Computed values

Ni(BF4)2 (C2/c) was studied in r²SCAN+U+rVV10, where its highest phonon frequency equals 1331 cm-1, its highest longitudinal phonon frequency at gamma equals 1331 cm-1, its mean phonon frequency equals 456 cm-1, its Debye temperature of the mean phonon frequency equals 875 K, its widest phonon gap equals 159 cm-1 and its zero point energy equals 84.8 meV/atom.
Within r²SCAN + spin-orbit coupling, electrons in zinc-blende BP (F-43m) is found to have a highest power factor over relaxation time (300 K) of 20 ×10¹⁰ W/(m K² s), a highest power factor over relaxation time (600 K) of 50 ×10¹⁰ W/(m K² s) and a highest power factor over relaxation time (900 K) of 89 ×10¹⁰ W/(m K² s).
Within r²SCAN+U, MnGa2TeO8 (Cmmm) (at 600 kelvin) is found to have a frequency below which heat is carried in 100 nm grains (50%) of 139 cm-1 and a frequency below which heat is carried in 100 nm grains (90%) of 361 cm-1.
Within r2SCAN, intermetallic YPdGa (Pnma) is found to have a highest mode slope of 3.6 cm-1/GPa, a highest mode Gruneisen parameter of 1.77, a least Gruneisen parameter of modes from 50 cm-1 of 0.2 and a bulk modulus of 102 GPa.